Hf on Zr's site next to N on O's site in monoclinic ZrO2 (space group P21/c) (charge +2, spin 1/2, on the O site with 3 Zr at a mean 2.09 Å, about C1 symmetry, nucleus: Zr with 7 O at 2.07 to 2.31 Å, 3.15 Å from the atom with the most spin) was studied in r2SCAN on HSE06 geometries (remark: the isotropic part is numerically unsure by about 3 MHz; the isotropic part lacks core polarization; in a test radical the isotropic part was over 25% off the all-electron value), where its ⁹¹Zr isotropic hyperfine coupling constant equals -12.4 MHz.